Computed values

SevenNet-0 (machine-learned potential) predicts that MnNi₇ [No. 225] has a lowest zone-centre optic mode frequency (negative when imaginary) of 141.5 cm^-1.
r2SCAN meta-GGA predicts that ordered Cd₀.₆Hg₀.₄Se [No. 160] (+1% biaxial strain in the (10-10) plane) has a lowest zone-centre optic mode frequency (negative when imaginary) of 17.33 cm^-1.
PET-OMat-S (machine-learned potential) predicts that WC-type TaC (+3.38% shear strain between [11-20] and [1-100]) has a lowest zone-centre optic mode frequency (negative when imaginary) of 411.1 cm^-1.
HSE06 hybrid DFT gives Mg2GaSi [Amm2] (-0.75% uniaxial strain along [100]) a lowest zone-centre optic mode frequency (negative when imaginary) of 129.5 cm^-1.
HSE03 predicts that AgInTe₂ [No. 160] has a lowest zone-centre optic mode frequency (negative when imaginary) of 27.72 cm^-1.
SevenNet-0 (machine-learned potential) predicts that Tl₄H₃F [No. 139] (on the lattice of K4H3F) has a lowest zone-centre optic mode frequency (negative when imaginary) of -406.6 cm^-1.
r2SCAN meta-GGA predicts that K₂ZnGeO₄ [No. 82] (on the lattice of K2CdGeO4) has a lowest zone-centre optic mode frequency (negative when imaginary) of 70.49 cm^-1, an average ε_∞ of 2.922, a long-wavelength index of refraction (isotropic average) of 1.709 and a birefringence Δn (n_e − n_o) of -0.031.
MACE-MPA-0 (machine-learned potential) predicts that SrCaMgPAs [No. 36] (at 0.5 GPa) has a lowest zone-centre optic mode frequency (negative when imaginary) of 75.93 cm^-1.
HSE06 hybrid DFT predicts that In4PBi2Sb [P-4m2] has a lowest zone-centre optic mode frequency (negative when imaginary) of 29.62 cm^-1.
PET-MAD-S 1.6 (machine-learned potential) predicts that ZnSc₂SnN₄ [No. 82] has a lowest zone-centre optic mode frequency (negative when imaginary) of 162.5 cm^-1.
HISS predicts that CdSc₂ZrO [No. 123] (on the lattice of MgSc2ZrO) has a lowest zone-centre optic mode frequency (negative when imaginary) of 127.8 cm^-1.
SevenNet-l3i5 (machine-learned potential) gives Y₃PdIn₂Al₃ [No. 189] a lowest zone-centre optic mode frequency (negative when imaginary) of 73.51 cm^-1.
DFT (PBEsol) predicts that Nb₅Mo₃ [No. 123] (-1% biaxial strain in the (100) plane) has a lowest zone-centre optic mode frequency (negative when imaginary) of 57.05 cm^-1.
DFT (PBEsol) predicts that TiZrMo₂Si₂ [No. 107] (on the lattice of TiZrTa2Si2) has a lowest zone-centre optic mode frequency (negative when imaginary) of 132.4 cm^-1.
DFT (PBEsol) gives Zr2NbSb [Ama2] a lowest zone-centre optic mode frequency (negative when imaginary) of 71.55 cm^-1.
HISS predicts that AuZn₃ [No. 221] has a lowest zone-centre optic mode frequency (negative when imaginary) of 86.40 cm^-1.
r2SCAN meta-GGA predicts that Ta2TiIr [Fm-3m] has a lowest zone-centre optic mode frequency (negative when imaginary) of 150.4 cm^-1.
r2SCAN meta-GGA gives Mg₄VSbAs₆ [No. 8] (on the lattice of Mg4VPAs6) a lowest zone-centre optic mode frequency (negative when imaginary) of 31.82 cm^-1.
r2SCAN meta-GGA predicts that In3Ga3As4Sb2 [P3m1] has a lowest zone-centre optic mode frequency (negative when imaginary) of 27.37 cm^-1, a mean κ_lat (T = 300 K) of 10.11 W/(m·K), a phonon thermal conductivity κ_ph in the plane normal to c at room temperature of 11.47 W/(m·K) and an isotropic average of the lattice thermal conductivity tensor at room temperature in the absence of isotopic disorder of 10.18 W/(m·K).
rVV10 gives hexagonal HgO (+3% biaxial strain in the (11-20) plane) a lowest zone-centre optic mode frequency (negative when imaginary) of 33.35 cm^-1.
GFN1-xTB (tight binding) gives InAl₄P₃As₂ [No. 119] (on the lattice of InGa4P3As2) a lowest zone-centre optic mode frequency (negative when imaginary) of 32.21 cm^-1.
MACE-MPA-0+D3(BJ) (machine-learned potential) predicts that Hf₂PtS₄Se₂ [No. 156] has a lowest zone-centre optic mode frequency (negative when imaginary) of 20.03 cm^-1.
DFT (PBEsol) predicts that Ag₂Cu₃In [No. 189] has a lowest zone-centre optic mode frequency (negative when imaginary) of 92.38 cm^-1, a phonon-limited basal-plane resistivity at room temperature of 7.701 uOhm cm, an e-ph resistivity at room temperature (I ∥ c) of 5.777 uOhm cm, an electron-phonon coupling constant λ of 0.335 and a mean free path of electrons at room temperature of 14.59 nm.
rigid-ion Morse (force field) predicts that MgO [P63mc] has a lowest zone-centre optic mode frequency (negative when imaginary) of 39.02 cm^-1.